Simulation summary

MVS gives Ag2SbGaSe4 [Aem2] a conduction-band effective mass of 0.84 m0.

PBEsol predicts that β-Y2NCl3 [C2/m] (uniaxial strain ε = +1.2% along [010]) has a conduction-band effective mass of 1.39 m0.

r²SCAN gives K2NiF4-type Sr2SnO4 [I4/mmm] (under 3 GPa pressure) a conduction-band effective mass of 0.37 m0.

optB88-vdW gives Sr4Li4AsPBi2 [P-6m2] a conduction-band effective mass of 0.37 m0.